Calculated properties

With HSE06, we obtain for the Mg–Zn complex (Mg(Ga)–Zn(Ga)) in β-Ga2O3 (C2/m) (charge -1, spin 1/2, on the Ga site with 4 O at a mean 1.84 Å and the Ga site with 6 O at a mean 2.00 Å, about C1 symmetry, nucleus: Mg with 6 O at 2.01 to 2.14 Å, part of the defect, 2.07 Å from the atom with the most spin) (remark: the isotropic part lacks core polarization) a ²⁵Mg principal hyperfine coupling constant of smallest magnitude of 1.65 MHz, a ²⁵Mg principal hyperfine coupling constant of intermediate magnitude of 2.47 MHz and a largest-magnitude principal value of the ²⁵Mg hyperfine tensor of 2.47 MHz.
With HSE06, we obtain for the Mg–vacancy complex (Mg(Al)–V(Al)) in AlN (charge -1, spin 3/2, about Cs symmetry, nucleus: Mg with 4 N at 2.00 to 2.03 Å, part of the defect, 2.02 Å from the atom with the most spin) (remark: the isotropic part lacks core polarization) a ²⁵Mg principal hyperfine coupling constant of smallest magnitude of 0.67 MHz, a ²⁵Mg principal hyperfine coupling constant of intermediate magnitude of 1.09 MHz and a largest-magnitude principal value of the ²⁵Mg hyperfine tensor of 1.17 MHz.
With HSE06, we obtain for the Ga–H complex (Ga(Mg)–H(i)) in MgO (charge +1, spin 1/2, about C4v symmetry, nucleus: Mg with 6 O at 1.93 to 2.12 Å, 2.97 Å from the atom with the most spin) (remark: this charge is never the stable one; the isotropic part lacks core polarization) a ²⁵Mg principal hyperfine coupling constant of smallest magnitude of -8.03 MHz, a ²⁵Mg principal hyperfine coupling constant of intermediate magnitude of -8.03 MHz and a largest-magnitude principal value of the ²⁵Mg hyperfine tensor of -10.2 MHz.